Calculated properties

Within ωB97M-V//ωB97X-D3(BJ), the gas-phase ligand exchange PtH2(CH3)Cp + BH3 → PtH3Cp + BH2CH3 is found to have a κ$_{Eckart}$ (highest TS, 100 °C) of 1.1, a κ$_{Eckart}$ (highest TS, 200 °C) of 1, a κ$_{Eckart}$ (highest TS, 300 °C) of 1 and a κ$_{Eckart}$ (highest TS, 400 °C) of 1.
Within DD-RSH-CAM, Sc$_\text{Cd}$ in sphalerite-type CdTe (remark: a further charge may be stable; this method missed its lab check) is found to have a highest stable charge state of 1 e and a lowest stable charge state q of 0.00 e.
the reaction CH3* → CH2* + H* on Al/Co-terminated CoAl(110) precovered with 7.7 CH3 per nm² (0.91 nm² cell) was studied in r2SCAN+rVV10//rev-vdW-DF2 (remark: the same calculation in rev-vdW-DF2 missed its lab check on clean surfaces' barriers; the energy of spin polarization is rev-vdW-DF2's; the slab's lower magnetic state isn't used), where its reverse reaction barrier with respect to separately adsorbed products equals 0.39 eV and its difference in gas-referenced transition-state energy between the covered and clean surfaces (covered − clean) equals 1.08 eV.
The (C$_\text{Al}$ + Y$_\text{Al}$) complex in corundum (Al$_2$O$_3$) (charge 0, spin 1/2, about C1 symmetry, nucleus: O with 1 C at 1.38 Å and 3 Al at 1.95 to 2.18 Å, 1.38 Å from the atom with the most spin) was studied in r2SCAN on HSE06 geometries (remark: in a test radical the isotropic part was over 25% off the all-electron value), where its isotropic ¹⁷O HFCC equals -20.9 MHz and its ¹⁷O anisotropic hfi parameter (A∥ − a)/2 equals -13.4 MHz.
Within r²SCAN, Mg at the (20-21)[1-210] symmetric tilt grain boundary in hcp Ru (one solute atom per 0.72 nm²) (remark: only its sign was checked against measurements; the host has moments that may be an artifact) is found to have a change in Griffith work of interfacial separation per solute atom (Rice-Wang, negative if embrittling), solute at the energetically preferred site on either fracture surface of -1.02 eV and a change in work of separation per unit area (solute at its most stable site on either fracture surface) of -0.23 J/m².
Within HSE06 ΔSCF on r2SCAN+rVV10 geometries, a C atom (in C6H14O3V; bonded to H, O and 2 C; one of 2 alike) of the adsorbed product of the step N-H* + VO(OiPr)3 → N-VO(OiPr)2* + iPrOH on β-Si3N4(0001) with 6.0 NH2 and 6.0 NH per nm² (coverage 0.67 per nm²) (remark: its lab check passed, but had no case like this; the product may have lower forms) is found to have a C 1s core-level binding energy (CLBE, from the surface's pre-adsorption vacuum level, aligned to one measured peak) of 290.79 eV.
Within r2SCAN+rVV10, diamond(100)-(2×1), with one H on each dimer atom, after replacing 1.0 H per nm² by Cl (surface area of 1.01 nm² per cell) (remark: from a provisional projection) is found to have an average ICOHP of the Cl-C bonds for added Cl coordinated to 1 C of -7.57 eV and a ⟨ICOBI⟩(Cl–C), added Cl, CN_C = 1 of 0.92.
The (Si$_\text{Hf}$ + W$_\text{Hf}$) complex in monoclinic HfO$_2$ (μ$_{tot}$(q = 0) = 2 μB, μ$_{tot}$(q = -1) = 1 μB, q = -1 in a metastable atomic configuration) was studied in DD-r2SCAN (remark: such values missed their lab check), where its E$_{rel}$ (q = 0, from the q = -1 geometry) equals 1.11 eV, its Huang–Rhys factor S for relaxation in charge state 0 from the geometry of charge state -1 equals 39, its effective mode energy in charge state 0, one-dimensional 0/-1 configuration coordinate equals 23 meV, its E$_{rel}$ (q = -1, from the q = 0 geometry) equals 0.86 eV, its Huang–Rhys factor S for relaxation in charge state -1 from the geometry of charge state 0 equals 31 and its effective mode energy in charge state -1, one-dimensional 0/-1 configuration coordinate equals 21 meV.
The (Mn$_\text{Ga}$ + P$_\text{N}$) complex in wurtzite GaN (charge +1, spin 3/2, about Cs symmetry, nucleus: Ga with 4 N at 1.92 to 1.99 Å, 2.92 Å from the atom with the most spin) was studied in DD-PBE0 on HSE06 geometries, where its C$_Q$(⁶⁹Ga) equals 18.0 MHz and its Voronoi spin population of the atom equals 0.004 electrons.
Within r²SCAN, interstitial H near the interface of pseudomorphic In0.5Ga0.5As on InP(001) (1.1 Å into the InP from interface 1, bonded to 1 P at charge +1, bonded to 2 In at charge -1) (remark: one site in one model; shallow levels aren't counted; its depth differs with its charge) is found to have a defect charge q stable over the whole In$_{0.5}$Ga$_{0.5}$As bandgap of 1 e.
Within ωB97M-V/SMD//B3LYP-D4, the Zr–O bond-breaking step in the wet etching of ZrO$_2$ (modeled by the Zr(OH)$_3$-OZr(OH)$_3$ cluster) by CH3COOH(aq) (3 additional explicit water molecules, 1 M etchant, pathway in which the metal first binds the incoming group) (remark: this method missed its lab check; the metal has fewer neighbors than in many solids, so may react far more easily than its film; the metal may hold too few waters; ωB97M-V's barriers on metals are below measured ones; forms with a further bridge, which can be much lower, were left out) is found to have a ΔE‡_elec(gas) contribution to ΔG‡ (25 °C) of 43.7 kJ mol⁻¹, a continuum solvation contribution to ΔG‡ at 25 °C of -0.8 kJ mol⁻¹, a ZPE part of the Gibbs barrier (25 °C) of 0.2 kJ mol⁻¹, a ΔH‡_thermal (25 °C, excl. ZPE) of -4.9 kJ mol⁻¹ and an entropic barrier −TΔS‡ at 25 °C of 11.6 kJ mol⁻¹.
Within HSE06 ΔSCF on r2SCAN+rVV10 geometries, a C atom (bonded to 3 H and C) of intact adsorbed EtOH on uncovered (111) face of In$_2$O$_3$ in its bixbyite form (θ = 0.56 nm⁻²) (remark: not checked against measurements) is found to have a C 1s XPS binding-energy shift relative to C bonded to 3 H and C in ethanol vapor of -0.17 eV.
Within r2SCAN with semicore states, an O atom (bonded to 1 Ga and 2 Zn at 1.85 to 1.97 Å) (the lower in coupling of 2 such) in In-Ga-Zn oxide (amorphous, 1:3:6 metal atomic ratio) (pristine structure from quench run 6) (remark: such values missed their lab check; a learned potential made the glass) is found to have a ¹⁷O NMR quadrupolar coupling parameter C_Q of 3.56 MHz.
An In atom (neighbours O at 2.07, 2.08, 2.13, 2.14 and 2.18 Å; nearest metal Zn at 2.82 Å; 5.03 Å from the defect) at an O vacancy holding one H (charge 0; as H on metal; the missing O was bonded to 2 In and 1 Zn; nearest metals Zn at 2.0 Å, In at 2.1 Å, In at 2.6 Å, Zn at 2.8 Å and Zn at 3.0 Å) in amorphous In-Zn mixed oxide with a molar In-to-Zn ratio of 1:5 was studied in r²SCAN (remark: a learned potential made the glass; it may ionize in a larger cell; this form is never the stable one in HSE06), where its spin-up minus spin-down s-electron count in the atomic PAW sphere equals 0.003 electrons, its p-projected spin density integrated over the atomic PAW sphere equals 0.003 electrons and its d component of the site-projected spin magnetisation (PAW sphere) equals 0.001 electrons.
Within ωB97M-V/C-PCM//B3LYP-D4, the aqueous Si-Si cleavage reaction between HF and the SiF$_3$-Si(OH)$_3$ cluster model of silicon (associative pathway, 3 additional explicit waters, etchant concentration 1 mol/L) (remark: this method missed its lab check; the change with temperature is unreliable) is found to have a decadic logarithm of the Eyring–Polanyi rate per bond in s⁻¹ at 80 °C with etchant at 1 mol dm⁻³ of -1.5.
Within PBEsol ΔSCF on r2SCAN+rVV10 geometries, a surface Ge atom (bonded to 3 Ge, and to N of the adsorbate; 0.5 Å below the adsorbate-free surface's top heavy atom; one of 2 alike) beside the adsorbed product of the step Hf(NMe2)3* → Hf(NMe2)2* + NMe2* (earlier: Hf(NMe2)4 dissociates at its bond to NMe2) on bare Ge(100), with buckled dimers (p(2×2)) (coverage 0.78 per nm²) (remark: its lab check passed, but had no case like this; a 3p hole stands in for the 3d one; the product may have lower forms) is found to have a Ge 3d5/2 core-level binding energy (CLBE, from the surface's pre-adsorption vacuum level, aligned to one measured peak) of 34.00 eV and a Ge 3d5/2 core-level shift with respect to the substrate line of 0.18 eV.
CH$_3$CCHC(ads) → CH$_2$CCHC(ads) + H(ads) on the Rh(100) surface was studied in RPBE//rev-vdW-DF2 (remark: not checked against measurements), where its reaction energy relative to isolated adsorbed species, without coadsorbate interactions equals 0.06 eV.
aqueous In-As scission with HF as the etching species (In(OH)$_2$(H$_2$O)-AsH$_2$ cluster for InAs) (2 additional explicit water molecules, 1 M etchant, pathway in which the metal first binds the incoming group) was studied in LC-ωPBE-D3(BJ)/SMD//B3LYP-D4 (remark: this method missed its lab check; includes the metal's uptake of water; the metal may hold too few waters), where its complexation free energy at 25 °C (reactant complex minus separated reactants) equals -13.7 kJ mol⁻¹, its Gibbs free energy change at 25 °C from the separated reactants to transition state 1 (In-F bond-forming step) equals 9.1 kJ mol⁻¹, its free-energy difference at 25 °C (first intermediate, with the bond intact and a non-water entering group attached to the metal, minus separated reactants) equals -30.2 kJ mol⁻¹, its free energy at 25 °C of the second activated complex (2 hydrogen transfers) relative to the sum of the individual reactant free energies equals 53.9 kJ mol⁻¹, its ΔG(separated reactants → Int2) at 25 °C, with the bond still intact and a new ligand other than water on the metal equals 11.1 kJ mol⁻¹ and its free energy at 25 °C of the third activated complex (cleavage of the In-As bond) with the separated reactants taken as zero equals 21.9 kJ mol⁻¹.
Within PBE0-D3(BJ)/SMD//B3LYP-D4, the aqueous cleavage of the B-O bond of B(OH)2-OSi(OH)3 (a cluster model of borosilicate glass) by HF2⁻ (no further explicit waters, etchant at 1 mol/L, associative path) (remark: this method missed its lab check; the change with temperature is unreliable; with so few waters the barrier may be far off) is found to have a decadic logarithm of the Eyring–Polanyi rate per bond in s⁻¹ at 80 °C with etchant at 1 mol dm⁻³ of 3.9.
substitutional Ti on the Pd site in amorphous Pd$_{80}$Si$_{20}$ (averaged over the different sites) was studied in PBEsol on r2SCAN geometries (remark: not checked against measurements; a learned potential made the glass), where its substitutional energy with respect to bulk titanium and bulk palladium equals -0.96 eV.
An ordered monolayer of the alkyne C20H38 (R-C≡CH → RCC* + ½ H2, R = octadecyl) on pristine Ag(111) (3.97 molecules/nm², 2 per cell) was studied in rev-vdW-DF2 (remark: this kind of calculation missed its lab check), where its SAM thickness (uncoated surface's top atom to molecules' top atom, H atoms excluded) equals 17.9 Å.
Within r2SCAN+rVV10, the reaction CH3* + H* → CH4(g) (recombinative desorption) at two bonded surface atoms (In-CH3 and N-H) on otherwise unpassivated GaN(10$\bar{1}$0) surface (A = 1.32 nm² per surface cell) (remark: not checked against measurements) is found to have a reaction energy with products at infinite separation of 1.90 eV, a ΔE$_{rxn}$ (adsorbed products, before desorption) of 1.59 eV and an energy cost of desorbing the gaseous product from the surface of 0.31 eV.
Substitutional Si on the Ga site at the As core of the Lomer edge dislocation in GaAs in F$\bar{4}$3m, no. 216 (Burgers vector 1/2⟨110⟩, line along ⟨110⟩, glide plane (001), core structure: 5/7 ring, one defect per 16.0 Å of line) was studied in r²SCAN (remark: this method missed its lab check in Si; includes the potential of a charged line, which depends on the cell; the crystal between the cell's cores is strongly sheared), where its defect–dislocation interaction energy, attraction counted as positive, Fermi energy 0.24 eV above the valence band edge equals 0.23 eV and its defect–dislocation interaction energy, attraction counted as positive, Fermi energy 0.37 eV above the valence band edge equals 0.23 eV.
A Ga atom (bonded to 4 O; 2.96 Å from the defect) at an O vacancy (charge +2; the missing O was bonded to 2 Ga and 1 Zn; nearest metals Ga at 1.6 Å, Ga at 2.4 Å, Zn at 2.7 Å, Ga at 3.0 Å and Ga at 3.5 Å) in In-Ga-Zn oxide (amorphous, 1:4:1 metal atomic ratio) was studied in r²SCAN (remark: such values missed their lab check; a learned potential made the glass; includes a lasting rearrangement of the glass), where its ⁷¹Ga QCC (C_Q) equals -12.1 MHz and its η (EFG) equals 0.56.